HSE06+D3 gives VPS3 (C2/m) a computed band gap of 2.8 eV.

r²SCAN+U+rVV10 gives MoMnBr5 (C222_1) a computed band gap of 2.9 eV.